We ran r2SCAN on HSE06 geometries on a V_O center in rutile TiO2 (charge 0, spin 1, about C1 symmetry, nucleus: Ti with 6 O at 1.98 to 2.05 Å, 5.45 Å from the atom with the most spin) (remark: hardly checked against measurements for such a metal; much of the isotropic part may be the PAW potential's error; the orbital term is left out, and may be large; in a test radical the isotropic part was over 25% off the all-electron value) and found that its isotropic ⁴⁷Ti hyperfine coupling a is 4.95 MHz.